First-principles data

| compound | case | theory | total magnetisation (charge state 0) [Bohr magnetons] | total magnetisation (charge state -1) [Bohr magnetons] | total magnetisation (charge state -2) [Bohr magnetons] | total magnetisation (charge state -3) [Bohr magnetons] |
|---|---|---|---|---|---|---|
| baddeleyite-type HfO2 | yttrium incorporated on the hafnium sublattice adjacent to titanium incorporated on the hafnium sublattice | HSE06 | 1 | 0 | 1 | 2 |